r2SCAN gives cubic Rb2PmPuO6 (Fm-3m) (remark: 4f levels left out) a calculated bandgap of 2.13 eV. r2SCAN predicts that rhombohedral Ta2MnCo3 (R-3m) has a free-carrier plasma frequency of 2.80 eV, an RMS Fermi velocity of 1.85 ×10⁵ m/s, a product of resistivity and mean free path of 13.6 ×10⁻¹⁶ Ω m², a minimum plasma frequency of 2.53 eV, a highest plasma frequency ω_p in any direction of 2.93 eV and a ρλ product along the best axis of 12.5 ×10⁻¹⁶ Ω m².